First-principles data

At the DFT (PBEsol) level, Os4Al13 (space group C2/m) (r2SCAN structure, axes b < c < a) shows a ρλ product (constant mean free path, from the direction-averaged conductivity) of 24.2 ×10⁻¹⁶ Ω m².
According to r2SCAN+rVV10, an N atom (in H3N2Ru; bonded to H, N and Ru; accepting an H bond from O) of the adsorbed product of the step O-Ru(C5H5)* + N2H4 → O-Ru(NHNH2)* + CpH (earlier: RuCp2 binds at O-H and loses Cp as CpH) on (101) surface of α-cristobalite SiO2 with a single-silanol density of 4.9 nm⁻² (coverage 0.61 per nm²) (remark: the product may have lower forms) has a nitrogen–hydrogen bond length of 1.02 angstrom, a bond length d(N-N) of 1.42 angstrom, a nitrogen–ruthenium bond length of 2.03 angstrom, a H-to-acceptor distance in the hydrogen bond received from oxygen of 1.68 angstrom and a height z (z = 0 at the top heavy atom of the adsorbate-free surface) of 1.6 angstrom.
At the ωB97X-D3(BJ) level, gaseous SiF3(OAc)⁺ (doublet, cation of: (acetato)trifluorosilane) shows a center–ligand internuclear distance R(Si–F) of 1.553 angstrom, a minimum Si–O distance between central atom and ligand of 1.721 angstrom, a longest Si–O distance from the central atom to a ligand of 3.081 angstrom, a F-Si-F bond angle (min.) of 112 °, a largest ∠F–Si–F of 115 ° and a smallest F–Si–O bond angle of 80 °.
At the DFT (r2SCAN) level, Cl in place of Sc at the Σ = 3 (112) symmetric tilt grain boundary (tilt axis [1-10]) in L1_2 Al3Sc (one solute atom per 1.64 nm²) (remark: not checked against measurements) shows a solute segregation energy to the energetically preferred site from a substitutional site in bulk Al3Sc (negative if bound) of -2.00 eV.
At the HSE06 (relaxed in HSE06) + transition-state theory with r2SCAN prefactors level, an interstitial H2 in amorphous InGaZnO_x (In:Ga:Zn = 3:1:2) (mean over sites beside voids) (remark: a learned potential made the glass; not checked against measurements) shows a log10 of the lowest-barrier hop rate per second, H2 → H on metal + hydroxyl, charge 0, 100 °C of 5.0, a log10 of the lowest-barrier hop rate per second, H2 → H on metal + hydroxyl, charge 0, 250 °C of 6.9 and a log10 of the lowest-barrier hop rate per second, H2 → H on metal + hydroxyl, charge 0, 400 °C of 8.0.
According to optB88-vdW//rev-vdW-DF2, the (110) surface of RhSi (space group Pnma) (outer planes as cut: Rh2/Si/Si/Rh2 at depths of 0.0/0.5/0.9/1.4 Å, axes: 5.6 × 3.1 × 6.4 Å) (remark: not checked against measurements) has a work function Φ of 4.75 eV.
According to r2SCAN+rVV10, vacancy-compensated Cd-doped Pca2₁ HfO2, Cd on 9.38% of cation sites and vacancies on 4.69% of O sites (stress-free, one quasi-random Hf29Cd3O61 cell) (remark: not checked against measurements) has an orientationally averaged ε_∞ of 4.66.
According to DFT (r2SCAN), an O atom (neighbours In at 2.03 Å (which has 4 O), In at 2.12 Å (5 O), In at 2.25 Å (5 O), In at 2.30 Å (6 O); 1.85 Å from the defect) at an O vacancy (charge +2; the missing O was bonded to 2 In and 1 Zn; nearest metals In at 2.3 Å, In at 2.4 Å, Zn at 2.8 Å, In at 2.8 Å and In at 3.1 Å) in amorphous In-Ga-Zn-O (In:Ga:Zn = 2:1:2) (remark: not checked against measurements; a learned potential made the glass; without the cell's charged background, about 0.2 eV higher per unit of positive charge; with the core hole its sign may differ) has an O 1s binding energy shift in the initial-state approximation, relative to the O mean in the pristine film of 0.85 eV and a defect-induced initial-state shift in the O 1s binding energy of the same atom of 0.70 eV.
At the r2SCAN ΔSCF on r2SCAN+rVV10 geometries level, a C atom (in C2H6Ga; bonded to 3 H and Ga; C-Ga 1.97 Å) of reacted GaMe3 (split into C2H6Ga (on O) and CH3 (on Ga)) on bare amorphous InGaZnO4 (coverage 0.86 per nm²) (remark: its lab check passed, but had no case like this; one small patch, and a learned potential made the glass; other products may be lower) shows a C 1s binding energy (referenced to the vacuum level of the adsorbate-free surface, calibrated to one measured line) of 289.90 eV.
According to HSE06 on r2SCAN+rVV10 geometries, the monoclinic P21/c phase of HfO2 with 12.5% of its cations replaced by silicon atoms grouped on neighbouring sites (stress-free, Hf28Si4O64 cell) (remark: not checked against measurements; the monoclinic phase is strongly distorted) has a calculated band-gap energy (counting any defect levels) of 5.45 eV.
At the PBE0-D3(BJ)//ωB97X-D3(BJ) level, the gas-phase dissociation ZnEt(OSiMe3) → Zn(OSiMe3) + C2H5 (remark: not checked against measurements) shows a BDE(0 K) of 2.89 eV.
According to DFT (r2SCAN), a nearest-neighbor Si_Hf–H_i pair in m-HfO2 (charge -1, C1 symmetry, local vibrational mode: the 5th highest of 6, a bend or wag of H across its bond to Si) (remark: its lab check passed, but had no case like this) has a mode frequency (harmonic) of 909 cm-1, a harmonic LVM frequency ω with ³⁰Si instead of ²⁸Si as the defect Si atom of 906 cm-1 and a harmonic vibrational frequency with ¹⁸O substituted for ¹⁶O at an O site 1.63 Å from the defect Si atom of 888 cm-1.
According to HISS, an O vacancy in amorphous In-Ga-Zn oxide (In:Ga:Zn = 1:1:4) (156-atom sample no. 6, Fermi level at the conduction band minimum, against ½O2) (remark: a learned potential made the glass; not checked against measurements; corrected for the glass's own relaxation) has a ΔE_f(min) + ΔE_m(long-range) for charge state +2 of 4.87 eV.
According to r2SCAN+rVV10 on rev-vdW-DF2 geometries, an ordered monolayer of the alcohol C18H38O (R-OH → RO* + ½ H2, R = octadecyl) on pristine (111) facet of Cu (remark: not checked against measurements; a small difference, which magnifies errors) has an incremental reaction energy per added molecule (3.64 → 4.55 nm⁻², negative if exothermic) of -1.9 eV and an incremental reaction energy per added molecule (4.55 → 5.21 nm⁻², negative if exothermic) of -1.0 eV.
According to HSE06-D3(BJ)//r2SCAN+rVV10, the reaction GaH(g) + H* → GaH2* (insertion in a surface bond) at a surface Al atom on AlN (0001) face covered with adsorbed hydrogen (H on three top atoms in four, 1.00 nm² cell) (remark: not checked against measurements) has an adsorption energy before reaction (negative if bound) of -2.97 eV and a reaction energy relative to the separated reactants of -2.96 eV.
According to DFT (PBEsol), perovskite SrTiO3 with 1 N_O and 1 F_O substitutions in 4 formula units (lowest arrangement found, stress-free, space group P1, pseudocubic axes a ≤ b ≤ c) (remark: not checked against measurements; functionals give different space groups; omits the quantum motion that keeps real SrTiO3 non-polar; includes local shifts around the defects) has a polar displacement parallel to a averaged over titanium sites of 0.044 angstrom, an average polar displacement of Ti along b of 0.000 angstrom and a mean Ti polar displacement along the c axis of 0.058 angstrom.